DFT results

ordered Si<sub>2</sub>Se<sub>0.75</sub>S<sub>0.25</sub> in Cm, monoclinic / r2SCAN meta-GGA (remark: doubtful: it includes the strain energy of another functional's geometry) / mixing energy relative to Si<sub>2</sub>Se and Si<sub>2</sub>S in the Cmcm structure: -0.051 meV/atom